Calculated properties

rhombohedral SrAl3Ge3 [R-3] was studied in r2SCAN, where its mean Bader charge on strontium atoms equals 1.41 e, its mean Bader charge on aluminum atoms equals 1.69 e and its mean Bader charge on germanium atoms equals -2.16 e.